First-principles data

According to HSE06 (relaxed in HSE06), O interstitial in amorphous In-Ga-Zn-O (In:Ga:Zn = 3:2:1) (remark: a learned potential made the glass; not checked against measurements, and a related check on crystals missed) has a σ[ε(0/-2)], site-to-site of 0.20 eV, a σ[ε(0/-2) − EV] over sites of 0.20 eV and a σ[ε(0/-1) − EV] over sites of 0.30 eV.
According to transition-state theory with Eckart tunneling on ωB97M-V//ωB97X-D3(BJ), the gas-phase abstraction Cu(acac)2 + NH2 → Cu(CH3C(O)CHC(CH2)O)(acac) + NH3 (acac: acetylacetonate) (remark: not checked against measurements) has a log10 rate constant (cm3 molecule-1 s-1, 100 °C, high-P limit) of -16.4, a log10 rate constant (cm3 molecule-1 s-1, 200 °C, high-P limit) of -15.8, a log10 rate constant (cm3 molecule-1 s-1, 300 °C, high-P limit) of -15.4 and a log10 rate constant (cm3 molecule-1 s-1, 400 °C, high-P limit) of -15.0.
According to r2SCAN meta-GGA, an In atom (bonded to 5 O; to 6 O without the defect; 2.68 Å from the defect) at an O vacancy (charge +2; the missing O was bonded to 4 In; nearest metals In at 1.7 Å, In at 2.5 Å, In at 2.7 Å, In at 2.7 Å and Zn at 3.5 Å) in amorphous In-Zn-O with In:Zn = 1:1 (remark: not checked against measurements; a learned potential made the glass; the structure isn't a minimum in HSE06; without the cell's charged background, about 0.2 eV higher per unit of positive charge; with the core hole its sign may differ) has an initial-state contribution to the In 1s binding energy shift from the average over In atoms in the defect-free film of 0.46 eV and an initial-state contribution to the In 1s binding energy shift, referenced to the same atom with no defect present of 0.37 eV.
At the r2SCAN+rVV10 level, C at an interstitial site (C(i)) in orthorhombic Sb2Se3 [Pnma] shows a d_min(C–Se), q = +4 of 1.79 Å, a d_min(C–Se), q = +2 of 1.98 Å and a d_min(C–Se), q = -2 of 1.92 Å.
At the HSE06-D3(BJ)//r2SCAN+rVV10 level, the reaction O-H* + O-GaMe2* → (O)2GaMe* + CH4 (later ligand exchange; following O-H* + GaMe3 → O-GaMe2* + CH4; the grafted Ga is bonded to two O of the surface) on amorphous InGaZnO4 with an areal OH density of 6.9 groups/nm² (A = 1.16 nm² per surface cell) (remark: not checked against measurements; one patch of a glass that a learned potential made) shows a reaction energy to separated products at the most favorable site found of -0.10 eV.
At the DD-PBE0 on HSE06 geometries level, the In–vacancy pair (V(Ge)–In(Ge)) in diamond-cubic Ge [Fd-3m] (at the measured lattice, charge -2, spin 1/2, about C2h symmetry, nucleus: Ge with 4 Ge at 2.45 to 2.48 Å, 4.16 Å from the atom with the most spin, mean of 4 alike) (remark: probably depends on the cell's size; sensitive to the k-mesh; the isotropic part lacks core polarization) shows an isotropic ⁷³Ge hyperfine constant of -1.70 MHz and an anisotropic ⁷³Ge hyperfine coupling constant b (A∥ = a + 2b) of -0.68 MHz.
According to RPBE, bulk diffusion of Ga in fcc Cu (remark: the same calculation in r2SCAN missed its lab check) has an overall diffusion activation energy (migration plus any defect formation) of 1.61 eV.
According to transition-state theory with Eckart tunneling on PBE0-D3(BJ)//ωB97X-D3(BJ), the homogeneous gas reaction AlCl3 + GeH2 → Al(GeH2Cl)Cl2 (bond insertion) (remark: the same calculation in ωB97M-V missed its lab check on rates; in ωB97M-V at 300 °C it's limited by collisions, so only an upper bound; overstated, as the saddle lies below the reactants; may be far slower at low pressure) has a log10 rate constant (cm3 molecule-1 s-1, 100 °C, high-P limit) of -9.5, a log10 rate constant (cm3 molecule-1 s-1, 200 °C, high-P limit) of -9.4, a log10 rate constant (cm3 molecule-1 s-1, 300 °C, high-P limit) of -9.4 and a log10 rate constant (cm3 molecule-1 s-1, 400 °C, high-P limit) of -9.4.
At the RPBE//r2SCAN+rVV10 level, the reaction Al* + 3 F* + 3 H2O(g) → Al vacancy + Al(OH)3(g) + 3 HF(g) at a top Al atom (originally bonded to 6 F) on α-AlF3(01-12) at its sixfold site (1.92 nm² cell) (remark: r2SCAN+rVV10 missed its lab check on which materials etch) shows an overall reaction energy per removed atom of 4.79 eV.
At the DFT (PBEsol) level, a Cr dopant on a Hf site (Cr(Hf)) in m-HfO2 (q = -1, spin state 2S = 3) shows a shortest Cr–O interatomic distance of 1.91 Å, a Cr–O stretching force constant for the nearest O atom of 7.3 eV/Å², a Cr–O distance to the 2nd nearest O atom of 1.93 Å, a k_stretch(Cr–O) for the 2nd closest O atom to Cr of 7.2 eV/Å², a d(Cr–O) for the 3rd nearest O atom of 2.02 Å and a Cr–O bond-stretching force constant k (3rd closest O atom) of 1.8 eV/Å².
According to rev-vdW-DF2, CO2 on aluminum-terminated D0₂₃-structured ZrAl3(110) has an adsorption-induced change in zero-point energy of -0.01 eV, a net charge of the adsorbed species by Bader analysis of -1.74 e, a ΔΦ_ads at an area of 1.47 nm² per adsorbate of 0.32 eV and a highest unscaled harmonic adsorbate frequency ω_max of 1251 1/cm.
According to r2SCAN meta-GGA, Cu_i at the Ga core of the perfect 60° dislocation in GaAs [F-43m] (Burgers vector 1/2⟨110⟩, line along ⟨110⟩, glide plane (111), core structure: glide set, with a 5/7 ring and a single period, one defect per 16.0 Å of line) (remark: this method missed its lab check in Si; includes the potential of a charged line, which depends on the cell) has a defect–dislocation binding energy at EF = EV + 0.16 eV, positive for attraction of 0.36 eV and a defect–dislocation binding energy at EF = EV + 0.72 eV, positive for attraction of 1.09 eV.
According to optB88-vdW//rev-vdW-DF2, the reaction HCOOH* → CHOH* + O* on Ir(111) precovered with 1.9 (EtCp) per nm² (1.61 nm² cell) (remark: the same calculation in rev-vdW-DF2 missed its lab check on clean surfaces' barriers) has an activation energy from the adsorbed reactant of 0.87 eV and a reverse reaction barrier with respect to separately adsorbed products of 0.63 eV.
At the ωB97M-V/SMD//B3LYP-D4 level, the aqueous cleavage of the Si-Si bond of SiH3-SiH3 (a cluster model of silicon) by HF2⁻ (1 further explicit water, etchant at 1 mol/L, associative path) (remark: this method missed its lab check; the vibrations don't confirm a saddle; with so few waters the separated reactants lie too high, so the etchant seems too reactive) shows an electronic energy of the first transition state (Si-F bond formation) relative to the separated reactants of 8.0 kJ mol⁻¹.
At the r2SCAN molecular dynamics level, one impact of a neutral 25 eV Ar atom on bare non-crystalline Al2O3 (normal incidence, aimed 0.1 Å from the highest Al atom, along a line passing 0.10 Å from Al 0.5 Å below the top and 1.69 Å from O at the top, slab at 0 K, depths measured down from the host's highest atom, negative above it) (remark: one trajectory, not a mean; a learned potential made the glass) shows a depth of the impinging particle after 56 fs of simulation time of -0.84 Å, a depth of the impinging particle after 81.4 fs of simulation time of -1.21 Å, a depth of the impinging particle after 106.4 fs of simulation time of -1.60 Å and a depth of the impinging particle after 131.2 fs of simulation time of -1.98 Å.
At the rev-vdW-DF2 level, the reaction Ni(CH2CHCH2)(Cp)* → Ni(CH2CHCH)(Cp)* + H* on Ni-terminated δ-Ni2Si(100) (axes b < a < c) precovered with 3.8 Cl per nm² (in-plane cell area 1.05 nm²) (remark: this method missed its lab check on clean surfaces' barriers; the layer rearranges into a higher form than its reference, and a lower one may exist; the barrier may be too high, as the path starts above the reactants' lowest state) shows an activation energy from the adsorbed reactant of 0.52 eV.